Computed values

formula, space group, method, result
Pd2La2Ge, C2/c, r²SCAN, shortest Pd–Ge bond length 2.74 Å; shortest La–Pd bond length 2.97 Å
MgZr3Co8, R3m, r²SCAN, Co–Co nearest-neighbor distance 2.43 Å; shortest Zr–Co bond length 2.79 Å; shortest Mg–Co bond length 2.83 Å